Computed values

- RbLi2CeBr6 in R-3: r²SCAN+U shifted to the HSE06 gap static index of refraction (electronic only) 1.59, high-frequency relative permittivity 2.54, refractive index at 589 nm 1.61, birefringence in the long-wavelength limit 0.020, optical anisotropy Δn (589 nm) 0.022, V-number 51
- C$_5$H$_9$BCl$_3$CuNO$_3$ in Cc: r²SCAN+rVV10 b-axis hole mass m$_h$,b 1.2 mₑ, hole eff. mass (a direction) 48 mₑ
- FeNiSb$_2$Ti$_2$ in R3m: r²SCAN shifted to the HSE06 gap theoretical onset energy in excess of the band gap E$_g$ 0.19 eV, E$_{onset}$ (direct absorption, α = 10/μm) 1.88 eV, α at 589 nm (direct transitions only) 37 per μm, maximum theoretical PV efficiency for a 0.5-micrometer-thick absorber (direct absorption only) 25.0 %
- Rb2UTe4 in I4/mmm: r²SCAN+rVV10 mean energy of the filled tellurium 5s states measured from the Fermi level -10.26 eV, occupation n_5p per Te atom 4.4, mean energy of the filled tellurium 5p states measured from the Fermi level -1.79 eV
- InLaS$_2$ in R3m: r²SCAN+rVV10 occupation n_5d per La atom 1.8, occupation n_4f per La atom 0.2, barycentre of the filled part of the La 4f band referenced to the valence band edge E$_v$ -1.86 eV, occupation n_5s per In atom 1.8, barycentre of the filled part of the In 5s band referenced to the valence band edge E$_v$ -3.09 eV, occupation n_5p per In atom 0.9
- C$_5$H$_4$ClNO$_2$ in P2$_1$/c: r²SCAN+rVV10 Cl quadrupolar coupling magnitude 72.8 MHz, position of the highest-frequency peak in the chlorine NQR spectrum 36.4 MHz
- Ba$_2$BrO$_3$Tl in P4/nmm: r²SCAN shifted to the HSE06 gap n$_o$(589 nm) 2.29, refractive index for 589 nm light polarised parallel to the c-axis 2.27
- AlV in Cmmm: r²SCAN V–Al nearest-neighbor distance 2.67 angstrom
- Bi$_4$Pd$_8$Se in Pmm2: r²SCAN R(450 nm) 55 %, R(550 nm) 59 %, R(633 nm) 62 %, R(650 nm) 62 %
- Cl$_8$PbRb$_3$Tl$_3$ in R$\bar{3}$m: r²SCAN+rVV10 heat of formation -1.66 eV/atom
- AlV$_6$W in Pm$\bar{3}$: r²SCAN L* value 82, CIELAB red-green coordinate a* 2, color parameter b* 4, C* 4
- Sr2LaSbO6 in Fm-3m: r²SCAN heat of formation -2.75 eV/atom
- Br$_2$CaClNa in Cmcm: r²SCAN+rVV10 hole effective mass along [001] 1.2 mₑ, b-axis hole mass m$_h$,b 2.8 mₑ, hole eff. mass (a direction) 3.8 mₑ
- Cr$_2$Pt$_4$Rh$_3$ in C2/m: r²SCAN average Bader volume per Cr atom 9.5 Å^3, average Bader volume per Rh atom 14.4 Å^3, average Bader volume per Pt atom 16.7 Å^3
- Ba4CaTe5 in R-3m: r²SCAN+rVV10 DOS effective mass m$_d$* of the conduction band 0.97 mₑ, conduction-band effective DOS at 300 K 2.4e+19 cm^-3, energy separation to the next conduction band 0.37 eV, hole eff. mass 0.88 mₑ, hole density-of-states effective mass 0.85 mₑ, effective density of states for holes at T = 300 K 2e+19 cm^-3
- B$_2$InNbO$_6$ in Pmn2$_1$: r²SCAN shifted to the HSE06 gap E$_{onset}$ (direct absorption, α = 1/μm) 3.57 eV, theoretical onset energy in excess of the band gap E$_g$ 0.31 eV, E$_{onset}$ (direct absorption, α = 10/μm) 3.71 eV, α at 589 nm (direct transitions only) 0.00 per μm, maximum theoretical PV efficiency for a 0.5-micrometer-thick absorber (direct absorption only) 1.1 %
- As$_2$Ni$_4$Sb$_2$Zr$_3$ in I$\bar{4}$2m: r²SCAN+SOC valence-band split-off energy 0.083 eV, spin splitting of the valence band 0.00 meV, spin-splitting parameter α of the valence band 0.05 eV Å, conduction-band spin splitting 0.00 meV, spin-splitting coefficient α for conduction electrons 0.13 eV Å
- AmB4O7 in Pmn21: HSE06 theoretical band gap 3.75 eV
- B$_2$NbO$_6$Yb in R$\bar{3}$: r²SCAN real part of the dielectric function at 633 nm 3.7, absorptive part ε$_2$ of the complex permittivity for 633 nm light 0.05
- BaSrSiO4 in P21/m: r²SCAN conduction-band effective mass 0.51 mₑ
- Ni$_2$O$_4$Zn in I4$_1$/a: HSE06 largest absolute integrated magnetization in any Ni atomic sphere 0.88 μ_B
- YCu9In2 in R-3m: r²SCAN bulk modulus B 122 GPa
- K$_2$O$_{21}$S$_6$Sn in P$\bar{3}$: HSE06 theoretical band gap 5.76 eV
- F$_6$KMoSn in P3: r²SCAN+U Mo–F nearest-neighbor distance 2.03 angstrom, Sn–F nearest-neighbor distance 2.23 angstrom, K–F nearest-neighbor distance 2.67 angstrom
- Ta4CTe5 in C2/m: r²SCAN electronic density of states at the Fermi level N(E$_F$) 0.32 per eV per atom
- AgHf$_2$Mn in P4/mmm: r²SCAN principal component of the electric field gradient at the hafnium site 5.69 ×10²¹ V/m², η of the EFG at Hf 0.00, Hf quadrupolar coupling magnitude 464 MHz, position of the highest-frequency peak in the hafnium NQR spectrum 99.4 MHz, principal component of the electric field gradient at the manganese site 1.57 ×10²¹ V/m², η of the EFG at Mn 0.00
- Ba(NH3)(BH4)2 in Pnma: r²SCAN shifted to the HSE06 gap refractive index n$_a$ at 589 nm 1.64, refractive index n$_b$ at 589 nm 1.63, refractive index for 589 nm light polarised parallel to the c-axis 1.64
- KPbRbZn in Amm2: r²SCAN electron effective mass along a 0.35 mₑ, electron effective mass along [010] 0.39 mₑ, effective electron mass in the c direction 1.1 mₑ
- Zr6CoIn2 in P-62m: r²SCAN average Bader volume per Zr atom 18.9 Å^3, average Bader volume per Co atom 21.9 Å^3, average Bader volume per In atom 29.4 Å^3
- Pd8Au2Se in Imm2: r²SCAN theoretical band gap 0.00 eV
- BaGa$_4$Pd$_2$Pt in R$\bar{3}$m: r²SCAN average Bader volume per Ba atom 29.0 Å^3, average Bader volume per Pd atom 20.9 Å^3, average Bader volume per Pt atom 19.4 Å^3, average Bader volume per Ga atom 16.8 Å^3
- Al$_2$Ir$_2$Mn$_3$Ti in P$\bar{4}$m2: r²SCAN d ln M/d ln V 0.93, bulk modulus of elasticity 154 GPa